DFT results

Crystal; Symmetry; Method; d_NN(Rh–Rh) [Å]; V–Ir nearest-neighbor distance [Å]; V–Rh nearest-neighbor distance [Å]
IrRh₂V; Amm2; DFT-r2SCAN; 2.65; 2.65; 2.65